First-principles data

| formula | symmetry | case | theory | cell volume per atom [Å³/atom] |
|---|---|---|---|---|
| tetragonal H6 Mg2 Sr1 | P4/mmm | at 16 GPa | PBEsol | 9.8 |